Formula  System  Method  Remark  ΔE_overall per atom removed [eV]
β-ZrF4(100) decorated with a single ZrF4 unit  reaction Zr* + 4 F* + 2 Al(CH3)3(g) → ZrF2(CH3)2(g) + 2 AlF(CH3)2(g) at the added Zr atom (originally bonded to 6 F), surface unit cell of 1.54 nm²  rev-vdW-DF2//r²SCAN+rVV10  r2SCAN+rVV10 missed its lab check on which materials etch  1.90
fluorine-passivated α-Al2O3(0001) with 10.2 fluorine atoms per nm²  reaction Al* + 3 F* + NH3(g) → Al vacancy + AlF3(NH3)(g) at a top Al atom (originally bonded to 3 F and 3 O), 1.37 nm² cell of a rebuilt version of the surface  RPBE//r²SCAN+rVV10  not checked against measurements; the starting site has a lower form; the surface has many rebuilt forms, and lower ones may exist  1.35
non-crystalline AlF3  reaction Al* + 3 F* + Al(CH3)3(g) → Al vacancy + AlF2(CH3)(g) + AlF(CH3)2(g) at a top Al atom (originally bonded to 5 F), surface unit cell of 1.39 nm²  rev-vdW-DF2//r²SCAN+rVV10  r2SCAN+rVV10 missed its lab check on which materials etch; one site of one small amorphous model  3.25